- Ga6Al2NP7 (space group Pm), neutral Ga vacancy (site 6 of 6), 32-atom cell, from the pure elements: DFT (LDA) (remark: doubtful: it includes the strain energy of another functional's geometry) defect formation enthalpy ΔHf 4.5 eV
- Ti4SnTe8 (space group F-43m): DFT-HSE06 magnetic moment 0.2 μB/atom
- B2CIr2La(100) surface (space group I4/mmm), slab thickness = 3.8 Å: DFT-HSE06 (remark: doubtful) DOS within ~0.2 eV of EF 0.435 states/eV per atom
- α-cristobalite GeO2 (space group P41212): vdW-DF-cx (remark: doubtful: it includes the strain energy of another functional's geometry) heat of formation -1.6 eV per atom [expt.: GeO2 (hexagonal, P3121): formation enthalpy = -551 kJ/mol (298 K)]
- AuAlS2 (space group P2/c), (010) surface, 3.5 Å film: DFT-r2SCAN electron affinity 3.4 eV
- Cd5S4Se(100) surface (space group I-4), slab thickness = 9.3 Å: DFT (LDA) ionization potential 5.8 eV
- Cd2OS (space group I-42d), (110) surface, 7.7 Å film: DFT-r2SCAN ionization potential 6.0 eV
- CGe5Si4Sn2 (space group R3), neutral vacant silicon site (VSi) (next to 4 Ge), periodic cell with 24 atoms: DFT-HSE06 DOS within ~0.4 eV of EF 0.213 states/eV per atom
- AlPt2Ti(110) surface (space group P4/mmm), slab thickness = 6.0 Å: r2SCAN+SOC (remark: doubtful: it includes the strain energy of another functional's geometry) E_surf 1.8 J/m^2
- CHf2In2Ti4 (space group I4/mmm): r2SCAN+SOC DOS within ~0.2 eV of EF 0.900 states/eV per atom
- HgMnO3 (space group R-3): LDA+U highest spin moment of any atom 2.835 Bohr magnetons
- Pt12Ni3Cu (space group P4/mmm): PBEsol+DMFT largest lasting magnetic moment of any d shell in the paramagnetic regime 0.464 Bohr magnetons, maximum short-time (τ = 0) d-shell moment 1.067 Bohr magnetons